Simulation summary

Formula, System, Method, Remark, C_Q(⁷¹Ga) [MHz]
amorphous In-Ga mixed oxide with a molar In-to-Ga ratio of 1:5, "Ga atom (bonded to 4 O; 3.01 Å from the defect) at an O vacancy holding one H (charge -1; as H on metal; the missing O was bonded to 1 In and 2 Ga; nearest metals Ga at 1.6 Å, Ga at 2.0 Å, In at 2.2 Å, Ga at 3.3 Å and Ga at 3.3 Å)", HSE06 on r2SCAN geometries, "such values missed their lab check; a learned potential made the glass; metals trap two of the electrons, and in HSE06 such forms are almost never as stable as charge +1", 24.6